{"formula": "supported Bi_2 cluster on bare GaN(10-10)", "case": "lowest form found, unreacted with the surface", "xc": "rev-vdW-DF2", "remark": "the same calculation in r2SCAN+rVV10 missed its lab check", "energy per atom to break the cluster up completely into isolated adatoms on the surface [eV]": 0.73, "ΔE for detaching one adatom to infinite separation on the surface [eV]": 1.46, "average energy per atom needed to remove all atoms of the cluster from the surface to vacuum as free atoms [eV]": 3.00}
{"formula": "adsorbate-free Cu(111)", "case": "C atom (in C2H5N; bonded to 2 H and N) of the adsorbed product of the step NMe2* → MeN=CH2* + H* (earlier: NMe2 is adsorbed alone), coverage 1.14 per nm²", "xc": "PBEsol ΔSCF on r2SCAN+rVV10 geometries", "remark": "its lab check passed, but had no case like this; the product may have lower forms", "EB(C 1s) (EF = 0, calibrated to one experimental line) [eV]": 284.96}
{"formula": "gas-phase reaction between TaBr5 and SiHCl yielding the insertion product Ta(SiHBrCl)Br4", "xc": "ωB97X-D3(BJ)", "internuclear separation of the reacting Ta–Br bond in the first reactant [Å]": 2.46, "Mayer bond order (MBO) of the reactive Ta–Br bond in the first reactant": 1.15, "Hirshfeld partial charge on the Ta atom of the first reactant [e]": 0.48}
{"formula": "thermal ALD of MoSi2 with MoF6 precursor followed by SiH2I2 co-reactant on MoSi2(10-11) (hexagonal phase, Si termination)", "case": "doses: 10 Pa for 2 s then 100 Pa for 10 s, with 5 s purges", "xc": "a mean-field microkinetic model on rev-vdW-DF2 (worse than guessing on published processes)", "remark": "this model missed its lab check; some by-products' volatility is assumed; saturation is unsure, as dense layers rebuild the surface; a dose's limit may be the assumed depth at some temperatures", "ALD window lower temperature limit, 50–400 °C scan [°C]": 350, "high-temperature end of the ALD window for a scan from 50 to 400 °C [°C]": 400}
{"formula": "W", "sg": "Im-3m", "case": "randomly placed Ar atoms on W sites, 3.0 per 100 lattice sites", "xc": "PBEsol", "root mean square deviation (RMSD) of atomic positions from the lattice sites [Å]": 0.04, "ε₁,max over all cells, relative to the perfect crystal at equal volume, ±2 points [%]": 0.1}
{"formula": "adsorbate-free Ru(0001)", "case": "O atom (bonded to C, and to Ru of the surface; one of 2 alike) of intact adsorbed Co(CO)3(NO), coverage 0.99 per nm²", "xc": "r2SCAN ΔSCF on r2SCAN+rVV10 geometries", "remark": "its lab check passed, but had no case like this; partly dissociated, with a bond stretched by over 18%", "EB(O 1s) (EF = 0, calibrated to one experimental line) [eV]": 531.02}
{"formula": "α-quartz silicon(IV) oxide", "case": "(As_Si + C_O) complex, net spin 1 μB at charge 0 and 0 μB at charge -1", "xc": "r2SCAN", "remark": "it has rearranged away from the named sites; such barriers missed their lab check, and real ones can be far lower", "classical electron trapping barrier from configuration-coordinate potential energy curves, defect charge 0 before capture [eV]": 0.21, "electron capture barrier from Marcus theory (initial charge state 0) [eV]": 0.22, "Marcus hole-capture barrier, q = -1 [eV]": 2.11}
{"formula": "reaction HCOOH* → HCO* + OH* on Ir(211) precovered with 1.6 hfac per nm²", "case": "1.82 nm² cell, hfac: hexafluoroacetylacetonate", "xc": "optB88-vdW//rev-vdW-DF2", "remark": "the same calculation in rev-vdW-DF2 missed its lab check on clean surfaces' barriers; the barrier may be too high, as the path starts above the reactants' lowest state; the clean surface's cell may differ in width", "transition-state energy relative to that on the clean surface, both referenced to the gas phase [eV]": 0.17}